Calculated properties

Zr on Al's site near the interface of amorphous ZrO2 on amorphous Al2O3 (1.0 Å into the amorphous Al2O3 from interface 1, at a site bonded to 5 O) was studied in HISS (remark: one site in one model; a metastable level in HSE06; the glass itself may hold the carrier; the same calculation in HSE06 missed its lab check), where its +1/0 CTL referenced to the VBM of amorphous ZrO2 equals 5.46 eV.
missing O atom with 2 H atoms added, near the boundary of amorphous ZrO2 on amorphous SiO2 (z = 0.3 Å into amorphous ZrO2, with z = 0 at interface 1) was studied in HSE06 (remark: one site in one model; the glass itself may hold the carrier; this method missed its lab check), where its 0/-2 CTL referenced to the VBM of amorphous ZrO2 equals 4.44 eV.